First-principles data

formula  case  method  remark  transition level above valence band of amorphous Si3N4 (+2/+1) [eV]  transition level above valence band of amorphous Si3N4 (+2/0) [eV]  transition level above valence band of amorphous Si3N4 (+1/0) [eV]
O vacancy near the interface of SiO2 on Si3N4 (model 2)  distance to interface 1 = 2.2 Å, in a-SiO₂, Si coordination number 2  TASK  one site in one model; one charge is only metastable; the same calculation in HSE06 missed its lab check  -0.28  -0.47  -0.66